First-principles data

optB86b-vdW run on CoNiAl2 (space group Fm-3m, No. 225), silver-on-cobalt substitution, on 1 of 8 sublattice sites finished: density of electronic states g(E) within roughly 0.4 eV on either side of the Fermi level = 0.573 states/eV per atom, spin polarization P close to the Fermi level = -10.93 %, total spin magnetic moment of the cell = 3.441 μ_B, highest spin moment of any atom = 0.448 μ_B
r2SCAN run on Mo6C5 (space group C2/m, No. 12), boron-on-carbon substitution (site 2 of 3), on 1 of 15 sublattice sites finished: substitution energy E_sub = -0.64 eV
LDA run on SiP, neutral vacant phosphorus site (site 1 of 3) in a sheet, supercell of 36 atoms, under silicon-rich conditions (remark: doubtful: it includes the strain energy of another functional's geometry) finished: formation energy = 2.70 eV
HSE06 run on ordered GeI0.5Br1.5, freestanding sheet finished: calculated band gap = 2.85 eV
PBEsol run on Cd3Se2Te (space group P3m1) finished: calculated E_LUMO − E_HOMO = 0.063 eV
r2SCAN run on Al6PAs5 (space group Pm, No. 6) finished: formation enthalpy = -0.65 eV/atom
PBE run on In3AlAs4 (space group Pmm2), neutral Al-on-In antisite (site 1 of 2), 32-atom cell finished: average nearest-neighbor outward relaxation at the defect site = -0.144 Å, largest host-atom relaxation distance = 0.146 Å
r2SCAN+D3(BJ) run on Hf3ZrTe5Se3 (space group Cm) finished: density of electronic states g(E) within roughly 0.4 eV on either side of the Fermi level = 0.140 states/eV per atom
MACE-MPA-0 (machine-learned potential) run on NaLiTaNbO6 (space group R3, No. 146) finished: volume per atom = 12.5 Å^3/atom
PBE run on Zr2CN(110) surface (space group P4/mmm, No. 123), film thickness 9.3 Å finished: work function Φ = 2.84 eV
PBEsol run on ZrSeTe (space group P3m1), sheet, 2 layers finished: density of electronic states g(E) within roughly 0.2 eV on either side of the Fermi level = 0.261 states/eV per atom
PBE run on TaNb3P4 (space group Pmm2), neutral Ta vacancy, 32-atom cell finished: average nearest-neighbor outward relaxation at the defect site = -0.040 Å, largest host-atom relaxation distance = 0.084 Å